First-principles data

DFT (PBEsol) gives Zr2TiN3 (zirconium titanium nitride) (C2/m) (C2/m chemical order, 44% hetero-pairs) a calculated energy gap of 0.00 eV.

DFT (PBEsol) gives Ge7Si3 (R3m) (+3% (0001) biaxial strain) a lattice parameter a of 4.083 Å, a lattice parameter c of 47.98 Å, a theoretical density of 4.262 g/cc, a mean distance to the closest neighbouring atom of 2.435 Å, a min. Si–1NN distance of 2.408 Å and a longest Si–neighbour distance in the first coordination sphere of 2.471 Å.

DFT (PBE) predicts that ZrPtSi (zirconium platinum silicide) (F-43m) (keeping the TiPtSi lattice) has a mean distance to the closest neighbouring atom of 2.556 Å and a mean distance d_avg of the 4 nearest atoms from the Zr site of 2.556 Å.

PET-OMAD-S (machine-learned potential) predicts that Na6SiWO8 (P2) (+0.5% (100) biaxial strain) has an energy relative to the unstrained structure of 0.238 meV per atom and a ⟨σ∥⟩ (tension positive) of 0.645 GPa.